{"formula": "NbSeS", "sg": "P3m1, #156", "case": "1:1 superlattice", "xc": "r²SCAN+D3(BJ)", "near-Fermi-level density of states (DOS, window half-width ≈ 0.4 eV) [states/eV per atom]": 0.531}
{"formula": "Ni₂TiSiGe", "sg": "I4mm, #107", "case": "1:1 superlattice", "xc": "r2SCAN meta-GGA", "V/N [Å³/atom]": 13.3}